PBEsol on rescaled r2SCAN geometries predicts that boron trapped by the carbon vacancy in cubic hafnium monocarbide (HfC) in Fm-3m (boron with 6 Hf in its first coordination shell) (remark: not checked against measurements) has a binding energy of interstitial boron to the vacancy excluding ZPE (positive for attraction) of 2.74 eV and a B–vacancy binding energy (relative to interstitial B, positive for attraction, with r2SCAN ZPE correction) of 2.76 eV.